Simulation summary

* In$_{2}$SeS [P3m1], nanosheet, 2 ML: MACE-MPA-0+D3(BJ) (machine-learned potential) cleavage energy 0.32 J/m²
* SnSSe [C2/m], nanosheet, 3 ML: PBE+D3(BJ) cleavage energy 0.35 J/m²
* TiNiCl$_{6}$ [R3], nanosheet, 1L: MACE-MPA-0+D3(BJ) (machine-learned potential) cleavage energy 0.18 J/m²
* Hf$_{2}$SSe$_{2}$Te [Cm], nanosheet, 2 ML: PBE+D3(BJ) cleavage energy 0.43 J/m²
* W$_{2}$S$_{3}$Se [Cm], nanosheet, 2 ML: PET-OMat-S+D3(BJ) (machine-learned potential) cleavage energy 0.55 J/m²
* Tl2O [R-3m], sheet, 1 layer: PET-OMat-S+D3(BJ) (machine-learned potential) cleavage energy 0.37 J/m²
* Sb$_{2}$Te$_{3}$ [R-3m], nanosheet, 2 ML: PET-OMat-S+D3(BJ) (machine-learned potential) cleavage energy 0.39 J/m²
* SnHfS$_{2}$Se$_{2}$ [P2/m], nanosheet, 2 ML: MACE-MPA-0+D3(BJ) (machine-learned potential) cleavage energy 0.42 J/m²
* TiS$_{2}$ [P-3m1], nanosheet, 2 ML: PBE+D3(BJ) cleavage energy 0.55 J/m²
* beta-InSe [P6$_{3}$/mmc], nanosheet, 1L: r2SCAN+D3(BJ)-ATM cleavage energy 0.21 J/m²
* VS$_{2}$ [P-3m1], nanosheet, 3 ML: r2SCAN+rVV10 cleavage energy 0.42 J/m²
* orthorhombic GeSe, nanosheet, 2 ML: LDA cleavage energy 0.47 J/m²
* CdCl$_{2}$ [R-3m], nanosheet, 5 ML: PBE+D3(BJ) cleavage energy 0.20 J/m²
* SnGe$_{3}$Se$_{4}$ [P2$_{1}$/m], nanosheet, 1L: rev-vdW-DF2 cleavage energy 0.45 J/m²
* PbF$_{4}$ [I4/mmm], nanosheet, 2 ML: PBE+D3(BJ) cleavage energy 0.28 J/m²
* Pb3SnO4 [Pm], sheet, 2 layers: LDA cleavage energy 0.35 J/m²